{"formula": "orthorhombic (Pca2_1) HfO2(001) ferroelectric capacitor with Rh(110) electrodes at zero bias", "case": "8 cation planes thick, fcc Rh strained to fit the film, abrupt single-domain model, polarization counted from cubic fluorite, polarized from bottom to top, with one O moved from the film's outermost layer into the electrode at the top interface, one per 79 Å², neutral cell, planes counted from the interface that the polarization points away from", "xc": "r2SCAN+rVV10", "remark": "not checked against measurements", "defect-induced Δ(E_band − EF) in cation plane 1 [eV]": -0.06, "defect-induced Δ(E_band − EF) in cation plane 2 [eV]": -0.10, "defect-induced Δ(E_band − EF) in cation plane 3 [eV]": -0.14, "defect-induced Δ(E_band − EF) in cation plane 4 [eV]": -0.18, "defect-induced Δ(E_band − EF) in cation plane 5 [eV]": -0.22, "defect-induced Δ(E_band − EF) in cation plane 6 [eV]": -0.25}
{"formula": "orthorhombic (Pca2_1) Hf0.5Zr0.5O2(001) ferroelectric capacitor with Ta(110) electrodes at zero bias", "case": "8 cation planes thick, ordered alloy, bcc Ta strained to fit the film, abrupt single-domain model, polarization counted from cubic fluorite, polarized from bottom to top, with one O moved from the film's outermost layer into the electrode at the top interface, one per 79 Å², neutral cell, planes counted from the interface that the polarization points away from", "xc": "r2SCAN+rVV10", "remark": "not checked against measurements", "defect-induced Δ(E_band − EF) in cation plane 1 [eV]": -0.02, "defect-induced Δ(E_band − EF) in cation plane 2 [eV]": -0.03, "defect-induced Δ(E_band − EF) in cation plane 3 [eV]": -0.04, "defect-induced Δ(E_band − EF) in cation plane 4 [eV]": -0.06, "defect-induced Δ(E_band − EF) in cation plane 5 [eV]": -0.06, "defect-induced Δ(E_band − EF) in cation plane 6 [eV]": -0.07}